First-principles data

Calculations on the reaction Mo(CH2CHCH2)Cp(CO)2* + O* → Mo(CH2CHCH2)Cp(CO)* + CO2* on Mo(110) with rev-vdW-DF2 yield a Mo-C distance in the transition state (breaking bond) of 4.76 Å, a C-O distance in the transition state (forming bond) of 1.75 Å, a magnitude of the transition state's imaginary frequency (rigid slab) of 385 cm-1, a net Bader charge on the adsorbate in the transition state of -3.23 e and a zero-point correction to the forward barrier of -0.03 eV.